First-principles data

r2SCAN ΔSCF on HSE06 geometries predicts that an In atom (bonded to 5 O at 2.03 to 2.25 Å; 3.2 Å from the defect's centre; 5.1 Å into the amorphous In3GaZn2O8 from the interface) at an O vacancy with added 2 H (charge +4; 2.3 Å into the amorphous In3GaZn2O8 from the interface) in a stack of amorphous In<sub>3</sub>GaZn<sub>2</sub>O<sub>8</sub> capped with amorphous Al<sub>2</sub>O<sub>3</sub> (remark: atoms' shifts narrowly missed their lab check; one small model of the interface; includes a wider rearrangement of the stack; an unsure alignment; the passivant doesn't stay bonded at the defect; the defect has rebonded away from its first site) has a core-level In 3d binding-energy shift (relative to the mean line inside the amorphous In3GaZn2O8 without the defect) of 1.05 eV. LAK ΔSCF on r2SCAN geometries gives an In atom (neighbours O at 2.03, 2.12, 2.27, 2.34 and 2.53 Å; H at 1.80 Å; nearest metal Ga at 3.08 Å; 1.8 Å from the defect) at an O vacancy with one H 3.5 Å away (charge -1; as H on metal; the missing O was bonded to 2 In and 1 Zn; the metals nearest to the vacant site are In at 1.6 Å, Zn at 1.7 Å, Zn at 1.8 Å, In at 3.6 Å and Zn at 4.0 Å) in amorphous In-Ga-Zn-O (In:Ga:Zn = 2:1:2) (remark: not checked against measurements; a learned potential made the glass; metals trap two of the electrons, and in HSE06 such forms are almost never as stable as charge +1; without the cell's charged background, about 0.2 eV higher per unit of positive charge) a core-level In 3d binding-energy shift (relative to its element's mean in the defect-free film) of 0.12 eV. r2SCAN ΔSCF gives an In atom (neighbours O at 2.06, 2.18, 2.20, 2.20 and 2.55 Å; H at 1.87 Å; nearest metal In at 3.14 Å; 1.87 Å from the defect) at an O vacancy holding two H (charge 0; as two H on metals; the missing O was bonded to 4 In; nearest metals In at 2.1 Å, In at 2.2 Å, In at 2.3 Å, In at 2.4 Å and Ga at 3.2 Å) in amorphous In-Ga-Zn-O (In:Ga:Zn = 4:1:1) (remark: not checked against measurements; a learned potential made the glass) a core-level In 3d binding-energy shift (relative to its element's mean in the defect-free film) of 0.19 eV. r2SCAN ΔSCF predicts that an In atom (with a share of the trapped electrons; neighbours O at 2.14, 2.16, 2.17 and 2.28 Å; nearest metal In at 2.95 Å; 1.53 Å from the defect) at an O vacancy with one H 3.4 Å away (charge -1; as H on metal; the missing O was bonded to 2 In, 1 Ga and 1 Zn; the metals nearest to the vacant site are In at 1.5 Å, In at 1.8 Å, In at 2.6 Å, In at 2.8 Å and Ga at 3.4 Å) in amorphous In-Ga-Zn-O (In:Ga:Zn = 2:3:1) (remark: not checked against measurements; a learned potential made the glass; metals trap two of the electrons, and in HSE06 such forms are almost never as stable as charge +1; without the cell's charged background, about 0.2 eV higher per unit of positive charge) has a core-level In 3d binding-energy shift (relative to its element's mean in the defect-free film) of -0.29 eV. r2SCAN ΔSCF gives an In atom (neighbours O at 2.12, 2.14, 2.16, 2.18, 2.19 and 2.19 Å; nearest metal Ga at 2.95 Å) in amorphous In-Ga-Zn-O (In:Ga:Zn = 3:2:1) (pristine, quenched model 3) (remark: not checked against measurements; a learned potential made the glass) a core-level In 3d binding-energy shift (relative to its element's mean in the defect-free film) of -0.51 eV. r2SCAN ΔSCF gives an In atom (neighbours O at 2.06, 2.08, 2.29 and 2.35 Å; H at 1.75 Å; nearest metal Zn at 3.14 Å; 1.75 Å from the defect) at an O vacancy holding one H (charge -1; as H on metal; the missing O was bonded to 4 In; nearest metals In at 2.1 Å, In at 2.1 Å, In at 2.5 Å, In at 2.6 Å and In at 2.8 Å) in amorphous In-Ga-Zn oxide (In:Ga:Zn = 3:1:1) (remark: not checked against measurements; a learned potential made the glass; it may ionize in a larger cell; metals trap two of the electrons, and in HSE06 such forms are almost never as stable as charge +1; without the cell's charged background, about 0.2 eV higher per unit of positive charge) a core-level In 3d binding-energy shift (relative to its element's mean in the defect-free film) of 0.01 eV. LAK ΔSCF on r2SCAN geometries predicts that an In atom (neighbours O at 2.01, 2.04, 2.05, 2.23 and 2.43 Å; nearest metal Ga at 3.28 Å; 2.23 Å from the defect) at an O vacancy (charge +2; the missing O was bonded to 3 In and 1 Ga; nearest metals In at 1.9 Å, In at 2.2 Å, Ga at 2.4 Å, In at 2.6 Å and In at 3.3 Å) in In-Ga-O in the amorphous phase (In:Ga at. ratio 3:1) (remark: not checked against measurements; a learned potential made the glass; without the cell's charged background, about 0.2 eV higher per unit of positive charge) has a core-level In 3d binding-energy shift (relative to its element's mean in the defect-free film) of 0.53 eV. HSE06 ΔSCF on r2SCAN geometries gives an In atom (with a share of the trapped electrons; neighbours O at 2.13, 2.18, 2.23 and 2.28 Å; H at 2.10 Å; nearest metal In at 3.02 Å; 1.98 Å from the defect) at an O vacancy holding one H (charge -1; as H on metal; the missing O was bonded to 2 In and 1 Ga; nearest metals In at 2.0 Å, In at 2.1 Å, Ga at 2.1 Å, Zn at 2.7 Å and Zn at 3.2 Å) in amorphous In-Ga-Zn-O (In:Ga:Zn = 2:1:1) (remark: not checked against measurements; a learned potential made the glass; it may ionize in a larger cell; metals trap two of the electrons, and in HSE06 such forms are almost never as stable as charge +1; without the cell's charged background, about 0.2 eV higher per unit of positive charge) a core-level In 3d binding-energy shift (relative to its element's mean in the defect-free film) of -0.38 eV.